Simulation summary

Calculations on Hf2Co3Zn (P-3m1, #164) with PBEsol+DMFT yield a calculated electronic band gap of 0.0 eV.

Calculations on In2Al4P5Sb (P3m1, #156) with LDA yield a calculated electronic band gap of 0.3 eV.

Calculations on AlB2 (P6/mmm) (+1% uniaxial strain along [1-100]) with GW (G0W0@PBEsol) yield a calculated electronic band gap of 0.0 eV.

With HSE06, we obtain for TaPtSi (Pnma) (+0.75% biaxial strain in the (001) plane) a calculated electronic band gap of 0.0 eV.

With HSE06, we obtain for Sr6TaO8 (Fm-3m) a calculated electronic band gap of 0.0 eV.

Calculations on TaMoRuCo4Rh (Amm2, #38) (-1.5% axial strain in the [100] direction) with HSE06 yield a calculated electronic band gap of 0.0 eV.

Calculations on HfZr2TiO8 (C222) (-3% biaxial strain in the (010) plane) with HSE06 yield a calculated electronic band gap of 4.9 eV.

With HSE06, we obtain for NiWO4 (P2/c) (+3% uniaxial strain along [010]) a calculated electronic band gap of 3.6 eV. As measured, unstrained NiWO4 (wolframite, P2/c) has a band gap of 2.97 eV.

Calculations on HfTiVTa2C5 (Pm, #6) ((001)-plane biaxial strain: +1.6%) with PBEsol yield a calculated electronic band gap of 0.0 eV.

Calculations on simple hexagonal Si (P6/mmm, #191) with HSE06 yield a calculated electronic band gap of 0.0 eV. Experimentally, Si (crystalline, Fd-3m) has a band gap of 1.1 eV.

Calculations on CsLaCdTe3 (Cmcm, #63) (uniaxially strained by +1.5% along [100], zero transverse strain) with B3LYP yield a calculated electronic band gap of 2.9 eV.

With r²SCAN, we obtain for MnFe3Ni12 (P4/mmm) (+1% uniaxial strain along [110]) a calculated electronic band gap of 0.0 eV.

With HSE03, we obtain for Mg2RhAl3 (R-3m) (at 5 GPa) a calculated electronic band gap of 0.0 eV.

Calculations on Ca3Cd (Cmcm) with PBEsol yield a calculated electronic band gap of 0.0 eV.

Calculations on C7H6ClNO2 (P-1) (at 1.5 GPa) with HSE06+D3 yield a calculated electronic band gap of 4.6 eV.

With PBE0, we obtain for ZnGaNO (Pca2_1, #29) a calculated electronic band gap of 3.3 eV.